crystal	symmetry	case	theory	remark	result
monoclinic Cd2HgSeTe2	Cm	(010) face, 4.5 Å slab	r2SCAN	-	calculated energy gap 2.02 eV
K2AgAuS2	C2/m	(010) surface, 9.5 Å film	PET-MAD-S 1.6 (machine-learned potential)	-	surface energy γ 0.21 J/m^2
HfCoAl2	Cmcm	(001) surface, 16.5 Å film	LDA	-	average DOS within approximately ±0.2 eV of the Fermi level 0.487 states/eV per atom
monoclinic BiInSb2Se6	Cm	two-dimensional crystal, 2L	LDA	doubtful	harmonic average of the effective mass of holes over crystal directions 0.814 m_e
Li5Sc3	Cmmm	-	PBEsol	-	bulk modulus B 29 GPa
orthorhombic V3WC4	Fmm2	-	r2SCAN-L	doubtful: it includes the strain energy of another functional's geometry	heat of formation -0.19 eV/atom
monoclinic In3Bi3SeS7	Cm	-	LDA	doubtful: it includes the strain energy of another functional's geometry	excess enthalpy over a mechanical mixture of R-3m In3Bi3Se8 and R-3m In3Bi3S8 1.497 meV per atom
cubic CaLaCuGa	F-43m	(110) face, 10.2 Å slab	PBEsol	-	average DOS within approximately ±0.2 eV of the Fermi level 0.636 states/eV per atom
Be2SnSiSb3As	P1	-	PET-MAD-S 1.6 (machine-learned potential)	-	polycrystalline transverse sound velocity 2.737 km/s; elastic-constant Debye temperature TD 310.0 K
hexagonal Au2Sb	P6_3/mmc	(0001) face, 4.3 Å slab	HSE06	-	WF 4.45 eV
tetragonal Rb4RhO5	I4	Cl_O center (site 1 of 2), substituted fraction x = 1/15	N12	-	calculated maximum gap around the Fermi energy 0.365 eV; calculated highest occupied to lowest unoccupied eigenvalue gap 0.000 eV
tetragonal LiGaO2 (lithium gallate)	I-42d	-	PBEsol	-	heat of formation -2.06 eV/atom
tetragonal ScCoBN	P4/nmm	-	PBEsol+DMFT	-	largest paramagnetic-state d-shell local moment at long times 0.131 Bohr magnetons; max. instantaneous d moment 1.411 Bohr magnetons
Ti3ZnN2	P63/mmc	neutral Zn vacancy, 48-atom cell, from the pure elements	HSE06	doubtful: it includes the strain energy of another functional's geometry	defect formation enthalpy ΔHf 2.78 eV
Rh4NiZn	C2/m	(010) surface, 3.9 Å film	r2SCAN+rVV10	-	net magnetic moment μ 0.73 μB/atom
Cs4HF3	Pm-3m	-	DD-RSH-CAM	-	calculated maximum gap around the Fermi energy 5.896 eV; calculated highest occupied to lowest unoccupied eigenvalue gap 5.896 eV
LaFe2AlO6	Imm2	-	HSE06	-	max. atomic spin moment ms 4.120 Bohr magnetons
monoclinic Zn6S5Se	Pm	S_i⁰ center, 24 atoms per supercell, pure elements as reference	mBEEF	doubtful: it includes the strain energy of another functional's geometry	defect formation enthalpy ΔHf 2.66 eV
monoclinic Ti8Ge4AlSnPb2	C2/m	-	LDA+SOC	doubtful: it includes the strain energy of another functional's geometry	heat of formation -0.28 eV/atom
La5PdCu2	Fmmm	Au substituting for Pd, 1 in 4	r2SCAN	-	average DOS within approximately ±0.4 eV of the Fermi level 1.156 states/eV per atom
Cu2HgSnSSe3	Cm	-	HSE06	-	calculated maximum gap around the Fermi energy 0.413 eV; calculated highest occupied to lowest unoccupied eigenvalue gap 0.413 eV
MnAu6Ag2	C2/m	-	PET-OMat-S (machine-learned potential)	-	atomic volume 17.6 Å3/atom
trigonal W2MoSiC4	P3m1	Si_Mo⁰ center, 32 atoms per supercell, pure elements as reference	MACE-MPA-0 (machine-learned potential)	-	defect formation enthalpy ΔHf -0.44 eV
trigonal Ca3PdAl3Ge2	P31m	Si_Ge center, substituted fraction x = 1/6	vdW-DF-cx	doubtful: it includes the strain energy of another functional's geometry	substitution energy 0.32 eV
orthorhombic Pb4S3Te	Amm2	V_Pb⁰ center (site 1 of 3), simulation box of 32 atoms	r2SCAN	-	average outward displacement of the defect's nearest neighbors 0.032 angstrom; maximum host-atom displacement Δr_max 0.159 angstrom
L12 VPd3	-	-	r2SCAN+rVV10	-	average DOS within approximately ±0.4 eV of the Fermi level 0.892 states/eV per atom; DOS spin polarization near EF 55.78 %; max. atomic spin moment ms 1.797 Bohr magnetons
ZrSn2S3Se3	P3m1	Cl substituting for S (site 3 of 3), 1 in 12	r2SCAN+D3(BJ)	-	substitution energy -0.24 eV
monoclinic In2AlAs3	Pm	Sn_Al center (site 1 of 2), substituted fraction x = 1/4	LAK	doubtful: it includes the strain energy of another functional's geometry	substitution energy 1.59 eV
tetragonal Ti2TaGe	P4/mmm	(110) face, 7.0 Å slab	r2SCAN	-	WF 4.48 eV
tetragonal LiAgScAlSe4	I-4	-	PET-OMAD-S (machine-learned potential)	-	Voigt–Reuss–Hill shear modulus 11.58 GPa; modulus of elasticity (Hill average) 31.92 GPa; C11 55.53 GPa; C12 40.06 GPa; C13 37.18 GPa; C33 53.92 GPa
orthorhombic Sc2AgAuSn2S8	Imm2	-	MACE-MPA-0+D3(BJ) (machine-learned potential)	-	heat of formation -0.97 eV/atom
tetragonal YbFe4Ge2	P4_2/mnm	(100) face, 10.6 Å slab	PBEsol	doubtful: the average over energy may be far from the value at the Fermi level itself, and can even change the other way	average DOS within approximately ±0.2 eV of the Fermi level 1.511 states/eV per atom